The (010) face of BaNb₈O₁₄ (space group Pbam, #55) (terminated by O over a half-occupied layer of O and 2 Nb, from the bulk band edges) was studied in r2SCAN meta-GGA, where its E_vac − E_VBM equals 6.09 eV.
The (001) face of ZnIn₂SnSb₄ (space group I4̄2m, #121) (terminated by a half-occupied layer of In over 2 Sb, from the bulk band edges) was studied in HSE06 hybrid DFT, where its E_vac − E_VBM equals 4.45 eV.
Within HSE06 hybrid DFT, the (101) face of GaAl₂P₃ (space group Cc, #9) (terminated by GaAl₂P₃ over GaAl₂P₃, from the bulk band edges) is found to have an E_vac − E_VBM of 6.08 eV.
Within HSE06 hybrid DFT, the (001) face of BeSiSb₂ (space group I4̄2d, #122) (terminated by a half-occupied layer of Sb over BeSi, from the bulk band edges) is found to have an E_vac − E_VBM of 4.85 eV.
The (100) face of SrGaAlTe₄ (space group P4/nbm, #125) (terminated by 2 Te over SrGaAl, from the bulk band edges) was studied in r²SCAN+rVV10, where its E_vac − E_VBM equals 5.67 eV.
Within HSE06 hybrid DFT, the (111̄) face of C₄H₈K₂N₄NiO₁₀ (space group P2₁/c, #14) (terminated by K (out of KHO) over O (out of CHON), a half-occupied layer of C₂O₂, H₂O₂, ON, KHO, C, CHN (out of CHON), HO (out of KHO) and HO, from the bulk band edges) is found to have an E_vac − E_VBM of 5.51 eV.
The (110) face of Mg₃N₂ (space group Ia3̄, #206) (terminated by Mg₂N over Mg₂N₂, from the bulk band edges) was studied in HSE06 hybrid DFT, where its E_vac − E_VBM equals 4.92 eV.
Within r²SCAN+rVV10, the (010) surface of As2Te3O11 (space group P-1) (ending in O over Te, half a plane of O and As, from the bulk band edges) is found to have an E_vac − E_VBM of 6.71 eV.
The (0001) face of InSiTe₃ (space group P3̄1m, #162) (terminated by 3 Te over Si, from the bulk band edges) was studied in HSE06 hybrid DFT, where its E_vac − E_VBM equals 5.53 eV.
Within r2SCAN meta-GGA, the (112) face of MgZnS₂ (space group P4̄m2, #115) (terminated by MgZnS₂ over MgZnS₂, from the bulk band edges) is found to have an E_vac − E_VBM of 6.56 eV.
The (100) surface of BiMgO(AsO4) (space group P-1) (ending in BiO over O, from the bulk band edges) was studied in HSE06 hybrid DFT, where its E_vac − E_VBM equals 6.82 eV.
The (110) surface of MnTi2O4 (space group I41/a) (ending in Mn over O, from the bulk band edges) was studied in r²SCAN+U, where its E_vac − E_VBM equals 4.09 eV.